{"compound": "amorphous oxide with a metal composition of In:Ga:Zn = 1:3:6", "system": "Zn atom (neighbours O at 1.89, 1.93, 2.01 and 2.01 Å; nearest metal Ga at 2.81 Å; 4.57 Å from the defect) at an O vacancy (charge +1; the missing O was bonded to 2 Ga and 1 Zn; nearest metals Ga at 1.7 Å, Ga at 1.8 Å, Zn at 2.6 Å, Zn at 3.2 Å and Ga at 3.3 Å)", "method": "r2SCAN meta-GGA", "remark": "not checked against measurements; a learned potential made the glass; the isotropic part lacks core polarization; this form is never the stable one in HSE06", "isotropic ⁶⁷Zn hyperfine coupling constant [MHz]": 6.9, "smallest-magnitude ⁶⁷Zn A-tensor principal component [MHz]": 6.2, "intermediate-magnitude principal value of the ⁶⁷Zn hyperfine tensor [MHz]": 6.3, "zinc-67 principal hyperfine parameter A of largest magnitude [MHz]": 8.4}